Computed values

With HSE06-D3(BJ)//r2SCAN+rVV10, we obtain for the etch step (*O)2SiF2 + H2(g) → (*O)SiHF2 + *OH (H2 breaking the Si-O back bond) on low-quartz SiO2 (0001) surface covered with geminal silanols at 9.7 OH groups per nm² (1.44 nm² slab model) (remark: r2SCAN+rVV10 missed its lab check on barriers; a higher saddle may lie on the way; a lower path may exist) an activation barrier (from the adsorbed state) of 2.50 eV, a transition-state energy (relative to the separated reactants) of 2.41 eV and a reverse barrier of 1.44 eV.

With rev-vdW-DF2//r2SCAN+rVV10, we obtain for the reaction aniline → C6H6N* + H* (by C-H scission, on the surface's metal atoms) on (2×1) oxygen-covered Mo(110) surface (½ ML in threefold sites) (slab cell with a surface area of 1.12 nm²) (remark: r2SCAN+rVV10 missed its lab check on barriers) an activation barrier (from the adsorbed state) of 1.18 eV and a transition-state energy (relative to the separated reactants) of -0.04 eV.

With ωB97M-V//r2SCAN+rVV10, we obtain for the reaction O-H* + ZrCp(NMe2)3 → O-Zr(NMe2)3* + CpH (first ligand exchange) on hydroxylated monoclinic ZrO2(-111), with 4.5 bridging OH per nm² (1.33 nm² cell) (remark: r2SCAN+rVV10 missed its lab check on barriers; a higher saddle may lie on the way; the saddle covers only a later part of the step) an activation barrier (from the start of the path) of 0.44 eV, a transition-state energy (relative to the separated reactants) of -2.23 eV, a reverse barrier (from the adsorbed products) of 0.97 eV and an overall barrier (largest rise from any state to a later one, desorption included) of 0.77 eV.

Calculations on the etch step (*O)2(*SiCl)SiCl + HCl(g) → (*O)(*SiCl)SiCl2 + *OH (HCl breaking the Si-O back bond; O inserted in two of its back bonds) on (2×1) Si(100) with one chlorine atom chemisorbed on each atom of the surface dimers (1.18 nm² slab model) with r2SCAN+rVV10 (remark: this method missed its lab check on barriers) yield an activation barrier (from the adsorbed state) of 1.49 eV, a transition-state energy (relative to the separated reactants) of 1.32 eV, a reverse barrier of 1.08 eV and an overall barrier (largest rise from any state to a later one) of 1.49 eV.

Calculations on the reaction Cl* + H* → HCl(g) (recombinative desorption; both atoms leave one Si atom) with both atoms from the first of two neighbouring top atoms that aren't dimerised (SiH-Cl and SiH-H) on otherwise H-passivated Ge(001)-2×1 surface with Si as the topmost atomic layer (lateral cell area of 2.56 nm²) with HSE06-D3(BJ)//r2SCAN+rVV10 (remark: r2SCAN+rVV10 missed its lab check on barriers) yield an activation barrier of 2.74 eV and a reverse barrier (from the adsorbed products) of 0.52 eV.

With ωB97M-V//r2SCAN+rVV10, we obtain for the reaction Ge-H* + SiH2Cl2 → Ge-Cl* + SiH3Cl on germanium (100) surface, 2×1 dimer reconstruction, with one hydrogen atom on each dimer atom (slab cell with a surface area of 1.28 nm²) (remark: r2SCAN+rVV10 missed its lab check on barriers) an activation barrier (from the adsorbed state) of 1.56 eV and a transition-state energy (relative to the separated reactants) of 1.15 eV.

Calculations on the reaction AcOH → OAc* + H* (by O-H scission, with the H going to the surface's N; AcOH = acetic acid) on clean TiN(100) surface (slab cell with a surface area of 1.16 nm²) with r2SCAN+rVV10 (remark: this method missed its lab check on barriers; its electronic state is in doubt; the saddle may be that of another motion) yield an activation barrier (from the adsorbed state) of 0.02 eV, a transition-state energy (relative to the separated reactants) of -1.19 eV and a largest barrier from a minimum on the path itself of 0.58 eV.

Calculations on the etch step PF3(g) → F (on 2 Hf) + PF2 (on 1 Hf and 1 O) (PF3 breaking its P-F bond) on HfO2(001) (monoclinic phase, bare surface) (A = 1.06 nm² per surface cell) with ωB97M-V//r2SCAN+rVV10 (remark: not checked against measurements; the surface is metastable, as it has a lower form) yield an activation barrier (from the adsorbed state) of 0.07 eV, a transition-state energy (relative to the separated reactants) of -0.77 eV, a reverse barrier of 2.50 eV and an overall barrier (largest rise from any state to a later one) of 0.07 eV.

With rev-vdW-DF2//r2SCAN+rVV10, we obtain for the reaction AlMe3 → C3H8Al* + H* (by C-H scission; AlMe3 = trimethylaluminium) on bare Cu(111) (0.88 nm² cell) (remark: r2SCAN+rVV10 missed its lab check on barriers) an activation barrier (from the adsorbed state) of 1.07 eV and a transition-state energy (relative to the separated reactants) of 0.33 eV.

Calculations on the reaction N-H* + Si(OEt)4 → N-Si(OEt)3* + EtOH (first ligand exchange) on beta-Si3N4 (0001) surface, 6.0 NH2/nm² + 6.0 NH/nm² (lateral cell area of 1.50 nm²) with r2SCAN+rVV10 (remark: this method missed its lab check on barriers; a higher saddle may lie on the way) yield an activation barrier (from the adsorbed state) of 1.21 eV, a transition-state energy (relative to the separated reactants) of 0.36 eV, a reverse barrier (from the adsorbed products) of 0.79 eV and an overall barrier (largest rise from any state to a later one, desorption included) of 1.21 eV.

Calculations on the reaction P-O + NH3 → P-NH2 + H-O of one molecule with one P-O bond in phosphorus-doped oxide (PSG) with 1 P per 8 Si (Si32P4O74 cell) (for the bond with the lowest-lying transition state identified) with r2SCAN+rVV10 (remark: barely checked against measurements; the glass is a bond-switching model; probably about 0.2 eV too low, to judge by coupled cluster on molecules; a higher saddle may lie on the way) yield an activation barrier (from the molecule's lowest state beside the bond) of 1.39 eV.

With HSE06-D3(BJ)//r2SCAN+rVV10, we obtain for the reaction SiH4(g) → SiH3* + H* (dissociative adsorption; SiH3 goes to the As atom and H to the Ga atom) at two bonded surface atoms (bare Ga and bare As) on bare GaAs(110) (lateral cell area of 1.35 nm²) (remark: r2SCAN+rVV10 missed its lab check on barriers; a lower path may exist) an activation barrier (from the adsorbed state) of 1.21 eV, a transition-state energy (relative to the separated reactants) of 0.74 eV, a reverse barrier of 1.58 eV and an overall barrier (largest rise from any state to a later one) of 1.21 eV.

With rev-vdW-DF2//r2SCAN+rVV10, we obtain for the reaction AlMe2(OiPr) → C5H12AlO* + H* (by C-H scission; AlMe2(OiPr) = isopropoxodimethylaluminium) on clean Co(0001) (slab cell with a surface area of 0.84 nm²) (remark: r2SCAN+rVV10 missed its lab check on barriers) an activation barrier (from the adsorbed state) of 0.22 eV and a transition-state energy (relative to the separated reactants) of -1.33 eV.

With r2SCAN+rVV10, we obtain for the etch step CF3I(g) → CF3 (on 1 O) + I (on 2 Zn) (CF3I breaking its C-I bond) on pristine amorphous InGaZnO4 (1.16 nm² slab model) (remark: not checked against measurements; one patch of a glass that a learned potential made) an activation barrier (from the adsorbed state) of 1.62 eV, a transition-state energy (relative to the separated reactants) of 0.55 eV and a reverse barrier of 3.57 eV.

Calculations on the reaction Ge2H6(g) → GeH3* + GeH3* (dissociative adsorption) at the two atoms of one dimer (bare Ge and bare Ge) on otherwise H-covered Ge0.875Sn0.125(001)-2×1, strained to the lattice of Ge (−1.9%) (2.56 nm² cell) with RPBE//r2SCAN+rVV10 (remark: r2SCAN+rVV10 missed its lab check on barriers; one random arrangement of the alloy) yield an activation barrier (from the adsorbed state) of 0.74 eV, a transition-state energy (relative to the separated reactants) of 1.01 eV, a reverse barrier of 2.05 eV and an overall barrier (largest rise from any state to a later one) of 1.01 eV.